DFT results

## TiTa in Cmmm, (010) biaxial strain, ε = -0.5%
DFT (LDA) results
remark: doubtful: it includes the strain energy of another functional's geometry
energy relative to the unstrained cell: -4.511 meV/atom

## TaWMoN3 in Amm2
DFT-PBEsol results
density of states within about 0.2 eV of the Fermi level: 0.446 states/eV per atom

## MgO in P4/mmm
GW (G0W0@PBE) results
calculated band gap: 3.8 eV
measured: MgO (phase not stated): band gap 7.8 eV (bulk value, approximate)

## HfSiC2 in P63mc
HSE06@PBE results
calculated band gap: 1.7 eV